{"compound": "ordered SnSe0.25Te0.75", "space_group": "R-3m", "method": "GGA-PBEsol", "heat of formation [eV atom⁻¹]": -0.4}
{"compound": "TaW2Mo2C5", "space_group": "P3m1", "method": "GGA-PBEsol", "electronic DOS in a window of about ±0.4 eV centered on the Fermi energy [states/eV per atom]": 0.290}
{"compound": "GeS", "system": "sheet, -0.75% biaxial strain in its plane", "method": "GGA-PBE", "electron affinity [eV]": 3.4}
{"compound": "Sb3InSe2Te4", "system": "isolated sheet, +0.75% in-plane uniaxial strain perpendicular to the shortest lattice vector", "method": "HSE06@PBE", "calculated band-gap energy [eV]": 0.9}
{"compound": "ZnLiAl", "space_group": "P4mm", "method": "GGA-PBEsol", "heat of formation [eV atom⁻¹]": 0.0}
{"compound": "RuCoSi2", "space_group": "P4/mmm", "system": "at 3 GPa", "method": "PW91", "electronic DOS in a window of about ±0.2 eV centered on the Fermi energy [states/eV per atom]": 0.480}
{"compound": "ordered Ag2S0.5Se0.5", "space_group": "Amm2", "method": "GGA-PBE", "heat of formation [eV atom⁻¹]": -0.1}
{"compound": "PbS2", "space_group": "I4/mcm", "system": "-1% biaxial strain in the (100) plane", "method": "SCAN", "strain energy E_s [meV/atom]": 1.089, "avg. in-plane stress (+ = tension) [GPa]": -0.738}
{"compound": "Ca4ZnO5", "space_group": "I4/mmm", "system": "+1.6% uniaxial strain along [001]", "method": "rigid-ion Morse (force field)", "volume per atom [Å³ per atom]": 13}
{"compound": "In5BN6", "space_group": "Cm", "method": "GGA-PBE", "calculated band-gap energy [eV]": 0.0}
{"compound": "hexagonal-diamond germanium", "observed": "Ge (Fd-3m): shear modulus 54.8 GPa, Young's modulus 131.1 GPa (298 K)", "method": "GFN1-xTB (tight binding)", "polycrystalline shear modulus in the Voigt-Reuss-Hill approximation [GPa]": 32.15, "Young's modulus (Voigt–Reuss–Hill average) [GPa]": 83.66, "C11 [GPa]": 117.2, "C12 [GPa]": 53.53, "C13 [GPa]": 39.84, "C33 [GPa]": 129.3}
{"compound": "MgZn5O6", "space_group": "R3", "system": "(10-10) biaxial strain, ε = -3%", "method": "GGA-PBEsol", "electron effective mass [m₀]": 0.19}
{"compound": "Ge9Si7", "space_group": "Pm", "system": "+1.2% biaxial strain in the (100) plane", "method": "Tersoff (force field)", "strain energy E_s [meV/atom]": 3.466, "avg. in-plane stress (+ = tension) [GPa]": 2.122}
{"compound": "Ga5N2P3", "space_group": "Imm2", "method": "GGA-PBEsol", "crystallographic density D_x [g/cm³]": 4.824, "mean nearest-neighbor separation [Å]": 2.103, "unit-cell edge length a [Å]": 3.574, "lattice constant b [Å]": 18.18, "lattice parameter c [Å]": 4.974, "avg. 1NN shell distance (Ga site) [Å]": 2.120}
{"compound": "Cd2GeSiO6", "space_group": "R3", "system": "+1.6% [0001] uniaxial strain", "method": "HSE06", "calculated band-gap energy [eV]": 3.7}
{"compound": "CaMgGe2Si2", "space_group": "R3m", "system": "-1.5% uniaxial strain along [1-100]", "method": "GGA-PBEsol", "average strain perpendicular to the loading direction [%]": 0.430}